Computed values

[HISS] substitutional gallium (Ga_Hf) near the interface in an amorphous HfO2-on-In3GaZn2O8 stack, both layers amorphous, 6-coordinated site (all O) in amorphous HfO2, 5.8 Å away from interface 2 (remark: one site in one model; a metastable level in HSE06; involves a charge at which the stack's own anions bond to each other; the same calculation in HSE06 missed its lab check): trap energy ET − EV for the +1/0 transition, with respect to the a-In3GaZn2O8 valence band = 2.12 eV